Calculated properties

Crystal	Case	Method	Remark	FE switching barrier height [meV per 4-atom cell]
an SnS-type monolayer of SnS	uniform polarization reversal at fixed lattice	r2SCAN+rVV10	not checked against measurements	95.31
SnS-type SnTe monolayer	biaxial strain ε = -1%, uniform polarization switching, fixed cell	r2SCAN meta-GGA	not checked against measurements	19.96
SnS-type GeSe monolayer	at +2% strain along the zigzag axis with the other axis held, uniform polarization reversal at fixed lattice	r2SCAN meta-GGA	not checked against measurements	477.10
SnS-type SnSe monolayer	biaxial strain ε = -4%, uniform polarization switching, fixed cell	r2SCAN meta-GGA	not checked against measurements	49.20